DFT results

crystal	space group	system	theory	E_strained − E_unstrained [meV per atom]	average in-plane stress (σ_xx + σ_yy)/2 (tensile > 0) [GPa]
monoclinic LuScTa2O8	No. 3	(100) biaxial strain, ε = +0.75%	DFT (PBEsol)	0.645	1.390
27H-SiC	-	(0001) biaxial strain, ε = +0.5%	r²SCAN+D3(BJ)-ATM	1.002	3.102